Calculations on a crystalline ZrAlN2 electrode on ZrO2, with 7 O/nm² at the interface with DFT-r2SCAN (remark: a learned potential made the glass) yield a work function of the metal surface exposed by separating the interface of 5.803 eV.
Calculations on a crystalline NbTaN2 electrode on HfSiO4, with 7 O/nm² at the interface with DFT-r2SCAN (remark: a learned potential made the glass) yield a work function of the metal surface exposed by separating the interface of 6.415 eV.
With DFT-r2SCAN, we obtain for a NbTl electrode on HfSiO4 (remark: a learned potential made the glass) a work function of the metal surface exposed by separating the interface of 3.831 eV and an unrelaxed interfacial separation energy per unit area of 0.254 J m-2.
Calculations on crystalline Rh3Cr on amorphous HfO2 with 7 O/nm² between them with DFT-r2SCAN (remark: a learned potential made the glass) yield a work function of the metal surface exposed by separating the interface of 6.041 eV and an unrelaxed interfacial separation energy per unit area of 2.009 J m-2.
With DFT-r2SCAN, we obtain for a crystalline V3NbC4 electrode on HfO2 (remark: a learned potential made the glass) a work function of the metal surface exposed by separating the interface of 4.030 eV and an unrelaxed interfacial separation energy per unit area of 1.274 J m-2.
With DFT-r2SCAN, we obtain for a Zn3Mn electrode on ZrO2 (remark: a learned potential made the glass) a work function of the metal surface exposed by separating the interface of 4.090 eV and an unrelaxed interfacial separation energy per unit area of 0.921 J m-2.
With DFT-r2SCAN, we obtain for a Zn3Sn electrode on ZrO2 (remark: a learned potential made the glass) a work function of the metal surface exposed by separating the interface of 4.193 eV and an unrelaxed interfacial separation energy per unit area of 0.713 J m-2.
Calculations on Cu3La on amorphous Al2O3 with DFT-r2SCAN (remark: a learned potential made the glass) yield a work function of the metal surface exposed by separating the interface of 2.418 eV and an unrelaxed interfacial separation energy per unit area of 2.497 J m-2.
Calculations on a crystalline TaZrC2 electrode on ZrO2, with 2 O/nm² at the interface with DFT-r2SCAN (remark: a learned potential made the glass) yield a work function of the metal surface exposed by separating the interface of 5.374 eV and an unrelaxed interfacial separation energy per unit area of 3.778 J m-2.
Calculations on a largely disordered Y3Ta electrode on HfO2, with 4.5 O/nm² at the interface with DFT-r2SCAN (remark: a learned potential made the glass) yield a work function of the metal surface exposed by separating the interface of 3.142 eV.
Calculations on a SbSi3 electrode on HfO2 with DFT-r2SCAN (remark: a learned potential made the glass) yield a work function of the metal surface exposed by separating the interface of 4.730 eV and an unrelaxed interfacial separation energy per unit area of 1.196 J m-2.
Calculations on a crystalline Zr electrode on HfSiO4 with DFT-r2SCAN (remark: a learned potential made the glass) yield a work function of the metal surface exposed by separating the interface of 3.851 eV and an unrelaxed interfacial separation energy per unit area of 2.803 J m-2.